Computed values

When N at the Se position (N_{Se}) in ZnSe (zinc selenide) is calculated with HSE06's form, relaxed, the hybrid-functional donor level depth below the CBM for the relaxed defect is 2.79 eV, the hybrid-functional acceptor charge transition level above the valence band edge at the hybrid-relaxed geometry is 0.19 eV and the min(E_C − E_T, E_T − E_V) for the deepest defect level (hybrid, relaxed) is 0.19 eV.